## TiNbV (space group P4/nmm), (110) surface, 4.5 Å film
hybrid DFT (HSE06) results
calculated E_gap: 0.00 eV